First-principles data

Crystal & Symmetry & System & Method & Result \\
\hline
orthorhombic CdZn2Te3 & C2221, orthorhombic & (100)-plane biaxial strain: +2.25%, cell clamped out of plane & GLLB-SC & hole eff. mass (directional harmonic avg.) 0.229 m_e \\
trigonal MgZn2Se3 & P3m1, trigonal & - & DFT-PBEsol & hole eff. mass (directional harmonic avg.) 0.333 m_e; VRH shear modulus G 22.36 GPa; modulus of elasticity (Hill average) 59.48 GPa; elastic tensor component C11 91.13 GPa; elastic tensor component C12 44.91 GPa \\